Simulation summary

NiThI (No. 12) by r2SCAN+rVV10 → Ni 3d contribution to N(E_F) in states per eV per Ni atom 0.39, Th 6d contribution to N(E_F) in states per eV per Th atom 0.59, Th 5f contribution to N(E_F) in states per eV per Th atom 0.13, I 5p contribution to N(E_F) in states per eV per I atom 0.035
Cu4Zn5Si (C2/m) by DFT-r2SCAN → unscreened Drude plasma energy 6.61 eV, minimum unscreened ħω_p over polarizations 6.08 eV, lowest-energy plasmon 14.46 eV, plasmonic figure of merit −ε′/ε″ at 633 nm 0.76, opaque-surface solar absorptance α_sol 25 %, T_lum (film thickness 10 nm) 22 %
Y6Mg23Cu (No. 225) by DFT-r2SCAN (remark: metallic, and in good metals electrons carry most of the heat) → B/G ratio 2.18, longitudinal elastic wave velocity (v_l) 5.16 km/s, transverse elastic wave velocity v_t 2.76 km/s, average speed of sound 3.08 km/s, θ_D 316 K, minimum lattice contribution to the thermal conductivity 0.71 W/m·K
Li2BaS2 (No. 139) by DFT-r2SCAN → Bader volume averaged over Li sites 3.4 Å^3, Bader volume averaged over Ba sites 26.5 Å^3, Bader volume averaged over S sites 34.2 Å^3